First-principles data

Task: estimate the HSE06 result for a Va_Si center in β-silicon nitride (charge -3, spin 1/2, about Cs symmetry, nucleus: N with 2 Si at 1.65 to 1.66 Å, with the most spin).
Answer: isotropic hyperfine parameter A_iso of ¹⁴N 27.1 MHz, b(¹⁴N) in A∥ = a + 2b 36.1 MHz, ¹⁴N quadrupole coupling constant e²qQ/h 4.98 MHz, η_EFG 0.86, ∫(ρ↑ − ρ↓) dV over the atom's Voronoi cell 0.738 electrons and spin-up minus spin-down s occupation in the atom's PAW sphere 0.019 electrons

Task: estimate the r2SCAN on HSE06 geometries result for a Si_N center in aluminum nitride (charge +2, spin 3/2, about C3v symmetry, nucleus: N with 4 Al at 1.84 to 1.90 Å, 3.39 Å from the atom with the most spin, mean of 3 alike) (remark: in a test radical the isotropic part was over 25% off the all-electron value).
Answer: isotropic hyperfine parameter A_iso of ¹⁴N 2.41 MHz and b(¹⁴N) in A∥ = a + 2b 0.87 MHz

Task: estimate the PBEsol on HSE06 geometries result for a Fe_i center in gallium nitride (charge +2, spin 2, about Cs symmetry, nucleus: N with 4 Ga at 1.97 to 2.00 Å, 2.45 Å from the atom with the most spin, mean of 2 alike).
Answer: isotropic hyperfine parameter A_iso of ¹⁴N 4.66 MHz, b(¹⁴N) in A∥ = a + 2b 0.92 MHz, ¹⁴N quadrupole coupling constant e²qQ/h -0.56 MHz and ∫(ρ↑ − ρ↓) dV over the atom's Voronoi cell 0.062 electrons